Computed values

Fe$_6$Co$_5$Ni (Pmmm)
functional: MEAM (force field)
average volume per atom: 12 Å³ per atom

Hf$_2$N$_2$O (C2/m)
functional: PBEsol
average volume per atom: 12 Å³ per atom